Calculated properties

crystal & space group & system & theory & remark & result \\
\hline
reaction HfH(cyclo[CCHCHCHCH])(Cp)* → Hf(cyclo[CCHCHCHCH])(Cp)* + H* on Hf/N-terminated HfN(100) & - & - & rev-vdW-DF2 & this method puts whole depositions too far uphill & reaction energy for separately adsorbed reactants and products 0.78 eV \\
amorphous gallium-zinc oxide (1:5 Ga:Zn) & - & O atom (neighbours Ga at 1.87 Å (which has 4 O), Zn at 1.99 Å (4 O), Zn at 2.01 Å (3 O), Zn at 2.05 Å (5 O); 3.15 Å from the defect) at an O vacancy holding one H (charge +1; as H on metal; the missing O was bonded to 2 Ga and 1 Zn; nearest metals Ga at 1.7 Å, Zn at 2.0 Å, Ga at 2.9 Å, Zn at 3.1 Å and Ga at 3.4 Å) & r2SCAN ΔSCF & not checked against measurements; a learned potential made the glass; without the cell's charged background, about 0.2 eV higher per unit of positive charge & E_B(O 1s) − ⟨E_B(O 1s, defect-free film)⟩ 0.39 eV \\
a single W adatom at an A step (with a square microfacet) of Rh(111) & - & - & RPBE & the same calculation in r2SCAN+rVV10 missed its lab check on metal adatoms; the adatom is metastable, as it's lower once it enters or rearranges the surface & adatom adsorption energy at the lower step edge, referenced to the isolated atom (negative if bound) -7.146 eV \\
amorphous Ta2O5 with 4.7 OH per nm² & - & reaction O-H* + O-Zr(NMe2)3* → (O)2Zr(NMe2)2* + HNMe2 (later ligand exchange; following O-H* + Zr(NMe2)4 → O-Zr(NMe2)3* + HNMe2; the grafted Zr is bonded to two O and one OH of the surface), 1.27 nm² cell & rev-vdW-DF2//r2SCAN+rVV10 & not checked against measurements; one patch of a glass that a learned potential made; the proton has already passed before the step; the starting fragment isn't quite the equation's & ΔE to the non-interacting products (reaction energy) 0.97 eV; E_rxn, adsorbed final state, no desorption 0.35 eV; product desorption energy 0.61 eV \\
clean W(110) & - & surface W atom (bonded to H and 10 W, and to C of the adsorbate; level with the adsorbate-free surface's top heavy atom; one of 2 alike) beside intact adsorbed C2H4, adsorbed at an areal density of 0.88/nm² & r2SCAN+rVV10 & - & bond length d(W-H) 2.01 Å; d_min(W–W) 2.68 Å; W-W bond length (max) 3.19 Å; surface–adsorbate W–C bond length 2.34 Å \\
fluorinated TiO2 anatase (001) with on-top F at 4.7 per nm² & - & etch step HCl(g) → Cl (on 1 Ti) + H (on 1 O), with the surface's Ti-F formed (HCl splitting its H-Cl bond, starting over Ti and O), in-plane supercell area: 1.28 nm2 & RPBE//r2SCAN+rVV10 & not checked against measurements & adsorption energy before reaction (negative if bound) 0.40 eV; reaction energy with the separated reactants as the zero of energy 0.25 eV \\
MoP & P-6m2, #187 & Pt diffusion via vacancies, P-site substitutional–vacancy pair, vacancy also on the P site & r2SCAN & not checked against measurements; activation energies built on it missed their lab check & in-plane migration barrier, (001) plane 1.74 eV; E_m (3D), upper bound 3.54 eV; peak energy of the highest impurity–vacancy exchange step, measured from the most strongly bound impurity–vacancy pair 1.39 eV \\
product complex (PC) for the ligand exchange HfF4(g) + In(CH3)3(g) → Hf(CH3)F3(g) + In(CH3)2F(g) & - & spin-zero state & ωB97X-D3(BJ) & - & Hf–F distance (bond broken in the reaction) 2.09 Å; Hf–F Mayer BO (bond cleaved in the reaction) 0.52; In–C distance (bond broken in the reaction) 4.38 Å; In–C Mayer BO (bond cleaved in the reaction) 0.00; Hf–C distance (bond formed in the reaction) 2.20 Å; MBO of the Hf–C bond that forms in the reaction 1.05 \\
amorphous In-Ga-Zn oxide (In:Ga:Zn = 1:3:6) & - & O atom (bonded to 1 Ga and 3 Zn; 3.09 Å from the defect) at an O vacancy (charge +2; the missing O was bonded to 4 Zn; nearest metals Zn at 2.1 Å, Zn at 2.6 Å, Zn at 2.8 Å, Zn at 2.9 Å and Ga at 3.5 Å) & r2SCAN & not checked against measurements; a learned potential made the glass; without the cell's charged background, about 0.2 eV higher per unit of positive charge; with the core hole its sign may differ & initial-state O 1s core-level binding energy shift relative to the O average in the defect-free film -0.09 eV; O 1s binding energy shift without final-state effects, relative to the same atom in the absence of the defect 0.35 eV \\
H-Si(100) surface (2×1, 1 H on each dimer atom) & - & etch step (*Si)2(*SiH)Si• + NF3(g) → (*Si)2(*SiH)SiF + NF2(g) (the dangling bond taking F from NF3), lateral cell size: 1.18 nm² & r2SCAN+rVV10 & this method missed its lab check on barriers; semilocal DFT tends to lower or remove radicals' barriers & activation barrier relative to the adsorbed reactants 0.14 eV; relative TS energy (separated reactants = 0) -0.03 eV; reverse barrier from the adsorbed products 3.40 eV; overall reaction barrier, taken as the greatest climb from any state to a later one on the energy profile including desorption 0.18 eV \\
wurtzite GaN & P63mc & Sc on Ga's site next to interstitial N, charge -1, atom: Ga with 5 N at 1.96 to 2.17 Å, 2.2 Å from the defect & HSE06 ΔSCF on r2SCAN geometries & such values missed their lab check, which had only other elements & Ga 2p core-level shift (CLS) referenced to the ideal bulk crystal -0.71 eV \\
interstitial Na in amorphous W64B20N16 & - & relaxed from the largest voids, site-averaged & RPBE on r2SCAN geometries & the same calculation in r2SCAN missed its lab check; a learned potential made the glass; single hops understate the barrier to diffusion & lowest single-hop migration barrier 1.51 eV; solution energy at the transition state of the lowest-barrier hop (bulk Na reference) 4.30 eV \\
(11-20) surface of 4H-SiC with H adsorbed on the remaining sites & - & reaction CH3* + H* → CH2* + H2(g) (elimination from an adsorbed fragment; the group's H leaves with the other site's H) at two bonded surface atoms (Si-CH3 and C-H), computational cell spanning 1.07 nm^2 & rev-vdW-DF2//r2SCAN+rVV10 & not checked against measurements & reaction energy to separated products at the most favourable site found 3.13 eV \\
Al2Pt & Fm-3m, #225 & Be(Al) defect, rich limits from the elemental reference phases or the onset of spontaneous vacancy formation, neglecting secondary compound phases & RPBE on r2SCAN geometries & not checked against measurements & heat of solution of bulk beryllium at the Pt-rich limit -0.16 eV; heat of solution of bulk beryllium at the Al-rich limit 1.16 eV \\
amorphous indium-gallium oxide (2:1 In:Ga) & - & In atom (bonded to 5 O; 2.52 Å from the defect) at interstitial H (charge -1; as a hydroxyl; nearest metals Ga at 2.4 Å, In at 2.5 Å, In at 2.6 Å, In at 2.6 Å and In at 2.9 Å) & r2SCAN & not checked against measurements; a learned potential made the glass; it may ionize in a larger cell; metals trap two of the electrons, and in HSE06 such forms are almost never as stable as charge +1; without the cell's charged background, about 0.2 eV higher per unit of positive charge; with the core hole its sign may differ & initial-state In 1s core-level binding energy shift relative to the In average in the defect-free film 0.12 eV; In 1s binding energy shift without final-state effects, relative to the same atom in the absence of the defect 0.16 eV \\
gaseous RhCp(CO)(SMe2) & - & name: carbonyl(cyclopentadienyl)(dimethyl sulfide)rhodium & binary-encounter-Bethe (BEB) theory on G0W0 levels//ωB97X-D3(BJ) & not checked against measurements & k_ion (Maxwellian electrons, k_BT = 2 eV) 2.3e-15 m³/s; k_ion (Maxwellian electrons, k_BT = 3 eV) 1.2e-14 m³/s; k_ion (Maxwellian electrons, k_BT = 5 eV) 6e-14 m³/s; k_ion (Maxwellian electrons, k_BT = 10 eV) 2.6e-13 m³/s \\
cubic perovskite TiSrO3 & - & Sc(Ti) defect & r2SCAN with HSE06 band edges & a further charge may be stable; this method missed its lab check & maximum stable charge state 1 e; lowest charge state that is stable -1 e \\
IrCl3 on Cl-precovered Ir(111) (7.8 Cl/nm²) & - & periodic surface cell of 1.03 square nanometres & RPBE//rev-vdW-DF2 & the same calculation in rev-vdW-DF2 missed its lab check on clean surfaces; the layer rearranges into a higher form than its reference, and a lower one may exist; an adsorbed state may be short-lived; the search may have missed a lower arrangement of the layer & ΔE_ads (negative for stable adsorption) 0.07 eV \\
reaction Sc(Me-amd)Cp2(g) + 4 Al(CH3)3(g) → Al3Sc(s) + AlCp(g) + 19/2 C2H4(g) + 2 HCN(g) + 5 H2(g) & - & Me-amd: N,N'-dimethylacetamidinate & optB88-vdW//rev-vdW-DF2 & this method missed its lab check, putting depositions too far uphill & reaction energy from total electronic energies 13.38 eV; Δ_rG at 200 °C, p_i = 1 bar for every gas 4.96 eV; Δ_rG at 300 °C, p_i = 1 bar for every gas 3.46 eV; Δ_rG at 400 °C, p_i = 1 bar for every gas 1.97 eV \\
gaseous WMe6 & - & name: hexamethyltungsten & binary-encounter-Bethe (BEB) theory on G0W0 levels//ωB97X-D3(BJ) & not checked against measurements & total electron-impact ionization cross section at 70 eV 27.2 Å²; total electron-impact ionization cross section at 100 eV 26.0 Å²; total electron-impact ionization cross section at 200 eV 20.1 Å²; total electron-impact ionization cross section at 500 eV 11.6 Å²; total electron-impact ionization cross section at 1000 eV 6.96 Å² \\
NH2/NH-terminated β-Si3N4(0001) (6.0 NH2 nm⁻², 6.0 NH nm⁻²) & - & reaction N-Zr(NEtMe)3* + NH3 → N-Zr(NH2)(NEtMe)2* + HNEtMe (co-reactant's ligand exchange; following N-H* + Zr(NEtMe)4 → N-Zr(NEtMe)3* + HNEtMe; the grafted Zr is bonded to one NH and one NH2 of the surface), 1.50 nm² simulation cell & ωB97M-V//r2SCAN+rVV10 & not checked against measurements & adsorption energy before reaction (negative if bound) -0.62 eV; energy change on going from the separated reactants to the separated products 0.29 eV; overall reaction energy at the best site found, separated reactants to separated products -0.05 eV; energy change from separated reactants to products still adsorbed on the surface 0.03 eV; product desorption energy 0.25 eV \\
ferroelectric orthorhombic HfO2 & - & (V(O)–Si(Hf)) defect complex, charge -3, spin 1/2, on the O site with 3 Hf at a mean 2.10 Å, about C1 symmetry, nucleus: O with 3 Hf at 2.04 to 2.10 Å, 2.89 Å from the atom with the most spin & r2SCAN on HSE06 geometries & the electron may be partly the host's own; in a test radical the isotropic part was over 25% off the all-electron value & ¹⁷O Fermi contact term -9.75 MHz; ¹⁷O anisotropic HFCC A_aniso (A∥ = A_iso + 2A_aniso) -3.78 MHz \\
amorphous InGaZnO4 & - & O atom (bonded to 1 Ga and 2 Zn; 3.88 Å from the defect) at an O vacancy with one H 2.7 Å away (charge -1; as H on metal; the missing O was bonded to 1 In and 3 Zn; the metals nearest to the vacant site are In at 1.4 Å, Zn at 2.2 Å, Zn at 2.4 Å, Zn at 3.0 Å and In at 3.2 Å) & LAK on r2SCAN geometries & such values missed their lab check; a learned potential made the glass; metals trap two of the electrons, and in HSE06 such forms are almost never as stable as charge +1; includes a lasting rearrangement of the glass & ¹⁷O NMR quadrupolar coupling parameter C_Q 4.50 MHz \\
GaAs & F-43m & interstitial Be at the As core of the 90° Shockley partial, Burgers vector 1/6⟨112⟩, line along ⟨110⟩, glide plane (111), core structure: glide set, with the double-period reconstruction, one defect per 16.0 Å of line & r2SCAN & this method missed its lab check in Si; includes the potential of a charged line, which depends on the cell & segregation energy to the dislocation with E_F at VBM + 0.2 eV, sign chosen so that positive means attraction 1.10 eV; segregation energy to the dislocation with E_F at VBM + 0.82 eV, sign chosen so that positive means attraction 2.99 eV \\
single Rh impurity in phosphosilicate glass at 1 P : 8 Si & - & net charge 0, mean of per-cell minimum-energy sites & r2SCAN & the glass is a bond-switching model & q_Bader(Rh) 0.25 e; net magnetic moment (spin) 1 μ_B \\
In0.5Ga0.5As(110) (clean surface) & - & C atom (bonded to 2 C and N) of intact adsorbed aniline, adsorbed at an areal density of 0.69/nm² & PBEsol ΔSCF on r2SCAN+rVV10 geometries & its lab check passed, but had no case like this; the alloy is an ordered stand-in; less sure, as electrons probably drifted into a level that the hole pulls down & C 1s BE (vs. E_vac of the adsorbate-free surface, one-point calibration to experiment) 290.99 eV \\
Y,Ta-codoped polar orthorhombic HfO2 (Pca2₁) with 6.25% Y and 6.25% Ta on the cation sites & - & (001) film, equibiaxial strain -2%, one SQS realization (Hf28Y2Ta2O64), lowest unconstrained path found for polarization switching in 32 f.u. & r2SCAN+rVV10 & not checked against measurements; the path passes a structure below both polar states & ΔE_sw (switching barrier) 33.8 meV per formula unit \\
bare Al(111) & - & band of the bend of CH bonded to two C (mixed with the bend of CH bonded to two C and Ru; bend of CH bonded to Al and two C; the 2nd highest in wavenumber of 6 such; one mode per cell) at the reacting site after the step RuCp2 → Ru(C5H5)* + C5H5*, 1.1 nm² cell & r2SCAN+rVV10 & the product may have lower forms & portion of the band attributable to the stated motion 56 % \\
alpha-quartz SiO2 & P3221 & Mg on Si's site next to interstitial Cu, charge +2, spin 3/2, about C1 symmetry, nucleus: O with 2 Si at 1.60 to 1.63 Å, 5.28 Å from the atom with the most spin & DD-PBE0 on HSE06 geometries & - & ¹⁷O Fermi contact term -4.31 MHz; ¹⁷O anisotropic HFCC A_aniso (A∥ = A_iso + 2A_aniso) -3.58 MHz; ¹⁷O quadrupolar coupling constant C_Q -4.94 MHz; net unpaired spin inside the atomic Voronoi polyhedron 0.053 electrons \\
bare Ni(111) & - & ordered monolayer of the alkyne C10H18 (R-C≡CH → RCC* + ½ H2, R = octyl), 3.85 molecules per nm², 1 per cell & optB88-vdW on rev-vdW-DF2 geometries & not checked against measurements & SAM formation energy per molecule vs the unfunctionalized surface and gas-phase precursor (negative if exothermic) -2.60 eV \\
amorphous In-Zn oxide (In:Zn = 1:2) & - & O atom (neighbours Zn at 1.98 Å (which has 4 O), In at 2.12 Å (5 O), In at 2.21 Å (4 O); 3.75 Å from the defect) at an O vacancy holding one H (charge -1; as H on metal; the missing O was bonded to 3 In and 1 Zn; nearest metals In at 2.2 Å, In at 2.2 Å, Zn at 2.3 Å, In at 2.3 Å and In at 3.1 Å) & LAK on r2SCAN geometries & such values missed their lab check; a learned potential made the glass; it may ionize in a larger cell; metals trap two of the electrons, and in HSE06 such forms are almost never as stable as charge +1; the sign means little, as η is near 1 & ¹⁷O NMR quadrupolar coupling parameter C_Q 4.01 MHz; asymmetry parameter η of the electric field gradient tensor 0.80 \\
reconstructed a-Al2O3 surface with F & - & one impact of a neutral 25 eV Ar atom, along the surface normal, aimed 0.1 Å off the outermost atom (F), line of flight 0.07 Å from F located 1.3 Å above the top and 0.98 Å from Al at the top, substrate at 0 K, depths positive below the host's highest atom, negative above & r2SCAN molecular dynamics & one trajectory, not a mean; a learned potential made the glass & E_kin of the slab at 1.2 fs 0.00 eV; E_kin of the slab at 7.1 fs 0.00 eV; E_kin of the slab at 13 fs 0.08 eV; E_kin of the slab at 20.5 fs 5.36 eV; E_kin of the slab at 39.8 fs 15.23 eV; E_kin of the slab at 67 fs 11.31 eV \\